## hydrolytic Si-O bond scission of Si(OH)3-OPO(OH)2 (PSG cluster) in water, assisted by H3PO4, 3 further explicit waters, etchant at 1 mol/L, associative path
ωB97M-V/C-PCM//B3LYP-D4 results
remark: this method missed its lab check
Gibbs energy of the reactant complex relative to the separated reactants (25 °C): -19.6 kJ/mol
Gibbs energy of the product complex relative to the separated reactants (25 °C): -3.1 kJ/mol

## Si-Si bond cleavage in SiF3-SiH2OH (a cluster model of silicon) by OH⁻ in aqueous solution, 3 further explicit waters, etchant at 1 mol/L, associative path
r2SCAN-D4/SMD//B3LYP-D4 results
remark: this method missed its lab check
Gibbs energy of the reactant complex relative to the separated reactants (25 °C): -29.3 kJ/mol
Gibbs energy of the first transition state relative to the separated reactants (Si-O forms and H transfer, 25 °C): -17.1 kJ/mol
Gibbs energy of the first intermediate relative to the separated reactants (adduct, 25 °C): -78.7 kJ/mol
Gibbs energy of the second transition state relative to the separated reactants (Si-O forms, Si-Si breaks and H transfer, 25 °C): 22.2 kJ/mol
Gibbs energy of the second intermediate relative to the separated reactants (with the bond broken and a new group on the center, 25 °C): -18.6 kJ/mol
Gibbs energy of the third transition state relative to the separated reactants (3 H transfers, 25 °C): -15.2 kJ/mol

## Si-O scission by HF with HCl (aqueous, SiO2 modeled as the cluster Si(OSiH3)3-OSiH3), 3 further explicit waters, etchant at 1 mol/L, its parts already together, associative path
LC-ωPBE-D3(BJ)/SMD//B3LYP-D4 results
remark: this method missed its lab check
Gibbs energy of the reactant complex relative to the separated reactants (25 °C): 37.1 kJ/mol
Gibbs energy of the first transition state relative to the separated reactants (Si-F forms and 2 H transfers, 25 °C): 72.3 kJ/mol
Gibbs energy of the first intermediate relative to the separated reactants (adduct, 25 °C): 73.0 kJ/mol
Gibbs energy of the second intermediate relative to the separated reactants (adduct, 25 °C): 55.1 kJ/mol
Gibbs energy of the third transition state relative to the separated reactants (Si-O breaks, 25 °C): 57.0 kJ/mol
Gibbs energy of the product complex relative to the separated reactants (25 °C): 32.8 kJ/mol

## aqueous-phase rupture of the Si–H bond of Si(OH)3-H by the HF2⁻ anion, with the NH4⁺ cation, 3 further explicit waters, etchant at 1 mol/L, its parts already together, associative path
r2SCAN-D4/SMD//B3LYP-D4 results
remark: this method missed its lab check
Gibbs energy of the reactant complex relative to the separated reactants (25 °C): -0.7 kJ/mol
Gibbs energy of the first transition state relative to the separated reactants (Si-F forms, 25 °C): 47.7 kJ/mol
Gibbs energy of the intermediate relative to the separated reactants (adduct, 25 °C): 22.2 kJ/mol
Gibbs energy of the second transition state relative to the separated reactants (Si-H breaks and H transfer, 25 °C): 41.0 kJ/mol
Gibbs energy of the product complex relative to the separated reactants (25 °C): -92.2 kJ/mol

## hydrolytic Si–O scission aided by H3PO4(aq) in the Si(CH3)2(OH)-OH cluster representing a low-k SiCOH dielectric, 3 further explicit waters, etchant at 1 mol/L, direct path with no adduct
r2SCAN-D4/SMD//B3LYP-D4 results
remark: this method missed its lab check
Gibbs energy of the reactant complex relative to the separated reactants (25 °C): 0.3 kJ/mol
Gibbs energy of the transition state relative to the separated reactants (Si-O forms, Si-O breaks and H transfer, 25 °C): 83.6 kJ/mol
Gibbs energy of the product complex relative to the separated reactants (25 °C): 8.1 kJ/mol

## wet-etch step in which H3PO4 in water breaks the Ga-P bond of the GaP cluster model Ga(OH)2(H2O)-PH2, 1 further explicit water, etchant at 1 mol/L, a path on which the metal first binds the new group
PBE0-D3(BJ)/SMD//B3LYP-D4 results
remark: this method missed its lab check; includes the metal's uptake of water; the metal may hold too few waters
Gibbs energy of the reactant complex relative to the separated reactants (25 °C): -41.5 kJ/mol
Gibbs energy of the first transition state relative to the separated reactants (Ga-O forms, 25 °C): 0.0 kJ/mol
Gibbs energy of the first intermediate relative to the separated reactants (with the bond whole and a new group other than water on the metal, 25 °C): -48.2 kJ/mol
Gibbs energy of the second transition state relative to the separated reactants (2 H transfers, 25 °C): 2.5 kJ/mol
Gibbs energy of the second intermediate relative to the separated reactants (with the bond whole and a new group other than water on the metal, 25 °C): -32.9 kJ/mol
Gibbs energy of the product complex relative to the separated reactants (25 °C): -39.5 kJ/mol

## wet-etch step in which H3PO4 in water breaks the Si-O bond of the SiO2 cluster model Si(OH)3-OSi(OH)3, no further explicit waters, etchant at 1 mol/L, associative path
r2SCAN-D4/SMD//B3LYP-D4 results
remark: this method missed its lab check
Gibbs energy of the reactant complex relative to the separated reactants (25 °C): -12.0 kJ/mol
Gibbs energy of the first transition state relative to the separated reactants (Si-O forms and H transfer, 25 °C): 68.7 kJ/mol
Gibbs energy of the intermediate relative to the separated reactants (adduct, 25 °C): 63.5 kJ/mol
Gibbs energy of the product complex relative to the separated reactants (25 °C): 14.2 kJ/mol

## aqueous germanium–germanium bond oxidation in the Ge(GeH3)3–GeH3 cluster model of Ge with ClO⁻ as the oxidant, 3 further explicit waters, etchant at 1 mol/L, one-step oxidation
r2SCAN-D4/SMD//B3LYP-D4 results
remark: this method missed its lab check
Gibbs energy of the reactant complex relative to the separated reactants (25 °C): 26.4 kJ/mol
Gibbs energy of the transition state relative to the separated reactants (2 Ge-O bonds form, Ge-Ge breaks and O-Cl breaks, 25 °C): 76.8 kJ/mol
Gibbs energy of the product complex relative to the separated reactants (25 °C): -279.2 kJ/mol

## wet-etch step in which HCl in water breaks the In-N bond of the InN cluster model InF2(H2O)-NHIn(OH)2(H2O), 3 further explicit waters, etchant at 1 mol/L, its parts already together, a path on which the metal first binds the new group
LC-ωPBE-D3(BJ)/SMD//B3LYP-D4 results
remark: this method missed its lab check; includes the metal's uptake of water; the metal may hold too few waters; forms with a further bridge, which can be much lower, were left out
Gibbs energy of the reactant complex relative to the separated reactants (25 °C): -90.6 kJ/mol
Gibbs energy of the first transition state relative to the separated reactants (In-Cl forms, 25 °C): -64.3 kJ/mol
Gibbs energy of the intermediate relative to the separated reactants (with the bond whole and a new group other than water on the metal, 25 °C): -114.1 kJ/mol
Gibbs energy of the second transition state relative to the separated reactants (In-N breaks and H transfer, 25 °C): -37.6 kJ/mol
Gibbs energy of the product complex relative to the separated reactants (25 °C): -116.5 kJ/mol

## wet-etch step in which aqueous OH⁻ breaks the Si-O bond of the SiO2 cluster model Si(OSiH3)(OH)2-OSiH3, 2 further explicit waters, etchant at 1 mol/L, associative path
ωB97M-V/SMD//B3LYP-D4 results
remark: this method missed its lab check
Gibbs energy of the reactant complex relative to the separated reactants (25 °C): -26.9 kJ/mol
Gibbs energy of the first transition state relative to the separated reactants (Si-O forms and H transfer, 25 °C): 26.6 kJ/mol
Gibbs energy of the intermediate relative to the separated reactants (adduct, 25 °C): -11.8 kJ/mol
Gibbs energy of the second transition state relative to the separated reactants (Si-O breaks, 25 °C): 16.2 kJ/mol
Gibbs energy of the product complex relative to the separated reactants (25 °C): -23.7 kJ/mol

## the aqueous cleavage of the Si-O bond of Si(OH)3-OSiH3 (a cluster model of SiO2) by acid hydrolysis with H3O⁺, 6 further explicit waters, etchant at 1 mol/L, associative path
r2SCAN-D4/SMD//B3LYP-D4 results
remark: this method missed its lab check; probably too high, as the hydronium must stay beside the bond
Gibbs energy of the reactant complex relative to the separated reactants (25 °C): 11.9 kJ/mol
Gibbs energy of the first transition state relative to the separated reactants (Si-O forms, 25 °C): 56.8 kJ/mol
Gibbs energy of the intermediate relative to the separated reactants (adduct, 25 °C): 50.8 kJ/mol
Gibbs energy of the second transition state relative to the separated reactants (Si-O breaks and 2 H transfers, 25 °C): 65.3 kJ/mol
Gibbs energy of the product complex relative to the separated reactants (25 °C): 28.9 kJ/mol

## aqueous-phase reaction of two molecules of HF with the low-k SiCOH model cluster Si(OSiH3)(CH3)2–OSiH3 that breaks the Si–O bond, 3 further explicit waters, etchant at 1 mol/L, its parts already together, direct path with no adduct
r2SCAN-D4/SMD//B3LYP-D4 results
remark: this method missed its lab check
Gibbs energy of the reactant complex relative to the separated reactants (25 °C): 28.1 kJ/mol
Gibbs energy of the transition state relative to the separated reactants (Si-F forms, Si-O breaks and 5 H transfers, 25 °C): 70.9 kJ/mol
Gibbs energy of the product complex relative to the separated reactants (25 °C): 21.5 kJ/mol

## In–N bond scission in In(OH)2(H2O)-NH2, a molecular model of InN, via acidic hydrolysis with H3O⁺ in water, 3 further explicit waters, etchant at 1 mol/L, hydrolysis
PBE0-D3(BJ)/SMD//B3LYP-D4 results
remark: this method missed its lab check; includes the metal's uptake of water; the metal may hold too few waters
Gibbs energy of the reactant complex relative to the separated reactants (25 °C): -39.7 kJ/mol

## the aqueous cleavage of the Hf-O bond of Hf(OH)F2-OHf(OH)3 (a cluster model of HfO2) by OH⁻, 3 further explicit waters, etchant at 1 mol/L, hydrolysis
LC-ωPBE-D3(BJ)/SMD//B3LYP-D4 results
remark: this method missed its lab check; includes the metal's uptake of water; the metal may hold too few waters; forms with a further bridge, which can be much lower, were left out
Gibbs energy of the reactant complex relative to the separated reactants (25 °C): -169.6 kJ/mol
Gibbs energy of the transition state relative to the separated reactants (Hf-O breaks, 25 °C): -103.5 kJ/mol
Gibbs energy of the product complex relative to the separated reactants (25 °C): -117.2 kJ/mol

## Si(NHSiH3)2F-NHSiH3 + CH3COOH in aqueous solution, Si-N bond cleavage (silicon nitride cluster model), 3 further explicit waters, etchant at 1 mol/L, associative path
PBE0-D3(BJ)/SMD//B3LYP-D4 results
remark: this method missed its lab check
Gibbs energy of the reactant complex relative to the separated reactants (25 °C): 24.7 kJ/mol
Gibbs energy of the first transition state relative to the separated reactants (Si-O forms, 25 °C): 54.8 kJ/mol
Gibbs energy of the intermediate relative to the separated reactants (adduct, 25 °C): 26.5 kJ/mol
Gibbs energy of the second transition state relative to the separated reactants (Si-N breaks, 25 °C): 48.3 kJ/mol
Gibbs energy of the product complex relative to the separated reactants (25 °C): -4.7 kJ/mol

## rupture of the Si–F bond on acid (H3O⁺) hydrolysis of Si(OH)3-F in water, 2 further explicit waters, etchant at 1 mol/L, associative path
LC-ωPBE-D3(BJ)/SMD//B3LYP-D4 results
remark: this method missed its lab check; probably too high, as the hydronium must stay beside the bond
Gibbs energy of the reactant complex relative to the separated reactants (25 °C): 23.7 kJ/mol
Gibbs energy of the first transition state relative to the separated reactants (Si-O forms, 25 °C): 59.2 kJ/mol
Gibbs energy of the intermediate relative to the separated reactants (adduct, 25 °C): 56.3 kJ/mol
Gibbs energy of the second transition state relative to the separated reactants (Si-F breaks and 2 H transfers, 25 °C): 87.7 kJ/mol
Gibbs energy of the product complex relative to the separated reactants (25 °C): 59.4 kJ/mol

## aqueous-phase Si–N bond breaking by H3PO4 in silicon nitride modeled by the SiF3-N(SiH3)2 cluster, 4 further explicit waters, etchant at 1 mol/L, associative path
ωB97M-V/SMD//B3LYP-D4 results
remark: this method missed its lab check
Gibbs energy of the reactant complex relative to the separated reactants (25 °C): 23.0 kJ/mol
Gibbs energy of the first transition state relative to the separated reactants (Si-O forms, 25 °C): 24.9 kJ/mol
Gibbs energy of the first intermediate relative to the separated reactants (adduct, 25 °C): 1.9 kJ/mol
Gibbs energy of the second transition state relative to the separated reactants (H transfer, 25 °C): 35.3 kJ/mol
Gibbs energy of the second intermediate relative to the separated reactants (adduct, 25 °C): 17.9 kJ/mol
Gibbs energy of the third transition state relative to the separated reactants (Si-N breaks, 25 °C): 22.5 kJ/mol

## the aqueous cleavage of the Si-O bond of Si(CH3)(OH)2-OSiH3 (a cluster model of a low-k organosilicate) by F⁻, 4 further explicit waters, etchant at 1 mol/L, associative path
PBE0-D3(BJ)/SMD//B3LYP-D4 results
remark: this method missed its lab check
Gibbs energy of the reactant complex relative to the separated reactants (25 °C): 7.7 kJ/mol
Gibbs energy of the first transition state relative to the separated reactants (Si-F forms, 25 °C): 47.3 kJ/mol
Gibbs energy of the intermediate relative to the separated reactants (adduct, 25 °C): 44.4 kJ/mol
Gibbs energy of the second transition state relative to the separated reactants (Si-O breaks, 25 °C): 63.3 kJ/mol
Gibbs energy of the product complex relative to the separated reactants (25 °C): 21.7 kJ/mol

## cleavage of Si(SiH3)F2-H at the Si-H bond by HF in the presence of H3O⁺ in aqueous solution, as a model of silicon, 3 further explicit waters, etchant at 1 mol/L, its parts already together, associative path
r2SCAN-D4/SMD//B3LYP-D4 results
remark: this method missed its lab check
Gibbs energy of the reactant complex relative to the separated reactants (25 °C): 32.0 kJ/mol
Gibbs energy of the intermediate relative to the separated reactants (adduct, 25 °C): 41.2 kJ/mol
Gibbs energy of the second transition state relative to the separated reactants (Si-H breaks and H transfer, 25 °C): 49.6 kJ/mol
Gibbs energy of the product complex relative to the separated reactants (25 °C): -78.0 kJ/mol

## the aqueous cleavage of the Ga-O bond of Ga(OH)2(H2O)-OZn(OH)(H2O)2 (a cluster model of an oxide of In, Ga, Zn or Sn, such as IGZO or ITO) by oxalic acid, 3 further explicit waters, etchant at 1 mol/L, a path on which the metal first binds the new group
ωB97M-V/SMD//B3LYP-D4 results
remark: this method missed its lab check; includes the metal's uptake of water; the metal may hold too few waters; forms with a further bridge, which can be much lower, were left out
Gibbs energy of the reactant complex relative to the separated reactants (25 °C): -64.4 kJ/mol
Gibbs energy of the first transition state relative to the separated reactants (Ga-O forms, 25 °C): -30.6 kJ/mol
Gibbs energy of the second intermediate relative to the separated reactants (with the bond whole and a new group other than water on the metal, 25 °C): -91.6 kJ/mol
Gibbs energy of the third transition state relative to the separated reactants (Ga-O breaks and H transfer, 25 °C): -37.9 kJ/mol
Gibbs energy of the product complex relative to the separated reactants (25 °C): -72.2 kJ/mol

## the aqueous oxidation of the Si-Si bond of SiH3-SiH3 (a cluster model of silicon) by H2O2, no further explicit waters, etchant at 1 mol/L, one-step oxidation
ωB97M-V/C-PCM//B3LYP-D4 results
remark: this method missed its lab check
Gibbs energy of the reactant complex relative to the separated reactants (25 °C): 27.5 kJ/mol
Gibbs energy of the transition state relative to the separated reactants (2 Si-O bonds form, Si-Si breaks and O-O breaks, 25 °C): 170.6 kJ/mol
Gibbs energy of the product complex relative to the separated reactants (25 °C): -491.2 kJ/mol

## breaking of the Si-O bond in a cluster model of SiGe, SiH2(GeH3)-OH, by HF with H3O⁺ participation in the aqueous phase, 3 further explicit waters, etchant at 1 mol/L, its parts already together, associative path
ωB97M-V/C-PCM//B3LYP-D4 results
remark: this method missed its lab check
Gibbs energy of the reactant complex relative to the separated reactants (25 °C): 33.0 kJ/mol
Gibbs energy of the first transition state relative to the separated reactants (Si-F forms and 3 H transfers, 25 °C): 53.1 kJ/mol
Gibbs energy of the intermediate relative to the separated reactants (adduct, 25 °C): 10.0 kJ/mol
Gibbs energy of the product complex relative to the separated reactants (25 °C): -0.9 kJ/mol

## the aqueous cleavage of the Si-C bond of SiF3-C(SiH3)3 (a cluster model of SiC or SiCO) by HF2⁻, 3 further explicit waters, etchant at 1 mol/L, associative path
ωB97M-V/C-PCM//B3LYP-D4 results
remark: this method missed its lab check
Gibbs energy of the reactant complex relative to the separated reactants (25 °C): 40.1 kJ/mol
Gibbs energy of the first intermediate relative to the separated reactants (adduct, 25 °C): -0.3 kJ/mol
Gibbs energy of the second transition state relative to the separated reactants (Si-F forms and H transfer, 25 °C): 11.8 kJ/mol
Gibbs energy of the second intermediate relative to the separated reactants (adduct, 25 °C): 9.9 kJ/mol
Gibbs energy of the third intermediate relative to the separated reactants (with the bond broken and a new group on the center, 25 °C): 87.3 kJ/mol
Gibbs energy of the product complex relative to the separated reactants (25 °C): -108.7 kJ/mol

## the aqueous cleavage of the Ga-N bond of Ga(OH)F(H2O)-NHGa(OH)2(H2O) (a cluster model of GaN) by F⁻, 3 further explicit waters, etchant at 1 mol/L, a path on which the metal first binds the new group
r2SCAN-D4/SMD//B3LYP-D4 results
remark: this method missed its lab check; includes the metal's uptake of water; the metal may hold too few waters; forms with a further bridge, which can be much lower, were left out
Gibbs energy of the reactant complex relative to the separated reactants (25 °C): -4.4 kJ/mol
Gibbs energy of the first transition state relative to the separated reactants (Ga-F forms, 25 °C): 7.6 kJ/mol
Gibbs energy of the intermediate relative to the separated reactants (with the bond whole and a new group other than water on the metal, 25 °C): -16.8 kJ/mol
Gibbs energy of the second transition state relative to the separated reactants (Ga-N breaks, 25 °C): 34.7 kJ/mol
Gibbs energy of the product complex relative to the separated reactants (25 °C): -33.8 kJ/mol